1. HgAlSCl (space group P3m1), Tl substituting for Hg, 1 in 9: r²SCAN+D3(BJ) lattice constant a 3.584 Å, lattice constant c 9.191 Å, mean distance from the doped site to its 12 nearest neighbours 3.705 Å, change in volume per atom -1.178 %
2. VMoC (space group P3m1, No. 156), Re_Mo defect, 16.7% Re substitution: DFT (r2SCAN) lattice constant a 2.967 Å, lattice constant c 4.542 Å, mean distance from the doped site to its 3 nearest neighbours 2.090 Å, change in volume per atom -0.666 %
3. rock-salt ScSe (space group Fm-3m), Co substituting for Sc, 1 in 16: DFT (r2SCAN) lattice constant a 5.472 Å, mean distance from the doped site to its 6 nearest neighbours 2.402 Å, change in volume per atom 0.582 %
4. BiSeCl (space group P21/m): rVV10 lattice constant a 5.985 Å, lattice constant b 4.171 Å, lattice constant c 7.292 Å, density 5.901 g/cm³, mean distance to the nearest neighbour 2.906 Å, mean distance from Bi to its 6 nearest neighbours 2.933 Å
5. pyrite platinum pernitride, Mo_Pt defect, sublattice concentration 1/16: DFT (r2SCAN) lattice constant a 4.836 Å, mean distance from the doped site to its 6 nearest neighbours 2.120 Å, change in volume per atom 0.986 %
6. La3GaO (space group R-3m): DFT (r2SCAN) lattice constant a 7.081 Å, lattice constant c 8.677 Å
7. φ-AgIn2, Na_Ag defect, 12.5% Na substitution: DFT-PBEsol lattice constant a 6.884 Å, lattice constant c 5.617 Å, mean distance from the doped site to its 10 nearest neighbours 2.990 Å, change in volume per atom 1.959 %
8. Cd2Zn4S3Se3 (space group Pmm2, No. 25), As_Se defect (site 2 of 3), sublattice concentration 1/6: DFT (r2SCAN) lattice constant a 3.957 Å, lattice constant b 3.972 Å, lattice constant c 17.51 Å, mean distance from the doped site to its 4 nearest neighbours 2.420 Å, change in volume per atom -0.215 %
9. TiTaSi (space group P31m), Ge substituting for Si (6-fold site), 1 in 9: DFT (r2SCAN) lattice constant a 6.782 Å, lattice constant c 3.550 Å, mean distance from the doped site to its 6 nearest neighbours 2.494 Å, change in volume per atom 0.455 %
10. MgCd5Te6 (space group P-4m2): DFT (r2SCAN) lattice constant a 4.631 Å, lattice constant c 19.58 Å
11. Hf2Ti4NbN7 (space group I4mm, No. 107): DFT (r2SCAN) lattice constant a 3.086 Å, lattice constant c 30.62 Å
12. URuGa (space group P31m, No. 157): DFT-PBEsol lattice constant a 6.685 Å, lattice constant c 4.063 Å